Calculations on a substitutional Bi impurity at the Se site (6-fold site) in orthorhombic BaTiSe$_2$H$_2$ (Pmm2, no. 25) (on 1 of 8 sublattice sites) with GGA-PBE yield a lattice constant a of 3.655 Å, a lattice constant b of 3.986 Å, a lattice constant c of 7.332 Å, a mean distance from the doped site to its 6 nearest neighbours of 2.879 Å and a change in volume per atom of 3.031 %.